First-principles data

transition-state theory on rev-vdW-DF2//r2SCAN+rVV10 predicts that the reaction WF6 → WF5* + F* (opening one of the surface's Si-O bonds) on a-SiO2 slab with 4.1 surface OH per nm² (supercell area 1.45 nm², p_gas = 10 Pa) (remark: this method missed its lab check on sticking probabilities; one patch of a glass that a learned potential made; the product can fall back, so it assumes a further step that takes 1 s; the slab has a lower form; with estimated vibrations) has a log10 of the site-normalized net reaction rate in s⁻¹ at 150 °C, with competing channels neglected of -7.6, a log10 of the site-normalized net reaction rate in s⁻¹ at 250 °C, with competing channels neglected of -6.5, a log10 of the site-normalized net reaction rate in s⁻¹ at 350 °C, with competing channels neglected of -7.2 and a log10 of the site-normalized net reaction rate in s⁻¹ at 450 °C, with competing channels neglected of -8.1.